First-principles data

As2In4NSb (R3m, #160), neutral antimony-on-indium antisite defect (next to 1 As and 3 N), 32-atom simulation cell, with respect to the elemental phases | DFT-PBEsol | formation energy E_f: 0.8 eV
BaCaAs2 (P-6m2), (11-20) surface, 11.8 Å film | DFT-r2SCAN | WF: 2.8 eV
P2Zn (Pna2_1, #33), (100)-oriented surface, t_film = 13.8 Å | HISS | electron affinity: 3.2 eV
Ga2Pd4ScZn (Immm, #71) | DFT-PBEsol | electronic DOS in a window of about ±0.4 eV centered on the Fermi energy: 0.376 states/eV per atom
Co3RuNi2Ga6 (I4mm) | PET-OMat-S (machine-learned potential) | volume: 12 Å^3/atom
Sc2Y3 (R-3m, #166) | DFT-PBEsol | electronic DOS in a window of about ±0.2 eV centered on the Fermi energy: 1.499 states/eV per atom | Voigt–Reuss–Hill shear modulus: 25.62 GPa | Hill-averaged Young's modulus: 64.64 GPa | C11: 85.81 GPa | C12: 27.73 GPa | C13: 22.19 GPa
GdPd2O4 (I41/a), neutral O vacancy, 28-atom cell | DFT-PBEsol | electronic DOS in a window of about ±0.4 eV centered on the Fermi energy: 0.462 states/eV per atom | spin polarisation of the electronic states near the Fermi level: 4.81 % | net spin magnetic moment per cell: 27.81 μB | highest spin moment of any atom: 6.865 μB
NbRu3Si2 (P4/mmm, #123) | DFT-r2SCAN | a: 2.915 Å | c-axis lattice parameter: 9.488 Å
In2Ga2S3Se3 (R3), neutral S-on-Se antisite, 40-atom cell, from the pure elements | PET-OMAD-S (machine-learned potential) | formation energy E_f: -0.3 eV
Ge2Si8VW4 (Fmm2, #42), neutral tungsten vacancy (next to 1 Ge and 9 Si), 45-atom supercell | DFT-r2SCAN | electronic DOS in a window of about ±0.4 eV centered on the Fermi energy: 0.250 states/eV per atom
Sc6Fe3Zn3B2C (C2/m) | DFT-r2SCAN | electronic DOS in a window of about ±0.4 eV centered on the Fermi energy: 0.531 states/eV per atom | spin polarisation of the electronic states near the Fermi level: -29.01 % | highest spin moment of any atom: 1.539 μB
MnCuGa (P63/mmc), Au substituting for Cu, 1 in 12 | DFT-r2SCAN (remark: doubtful: it includes the strain energy of another functional's geometry) | energy of substitution: 0.0 eV
2H-CuO2Y (P6_3/mmc, #194), (11-20)-oriented surface, t_film = 3.5 Å | DFT-HSE06 | electron affinity: 2.0 eV
Al2MoRh3 (P4/mmm, #123) | MACE-MPA-0 (machine-learned potential) | bulk elastic modulus: 229 GPa
N6TiY5 (C2/m, #12), (010)-oriented surface, t_film = 5.0 Å | DFT-r2SCAN | WF: 2.3 eV
Sc4BiS2 (P21/m), Sn substituting for Bi, 1 in 4 | DFT (LDA) (remark: doubtful: it includes the strain energy of another functional's geometry) | energy of substitution: 0.2 eV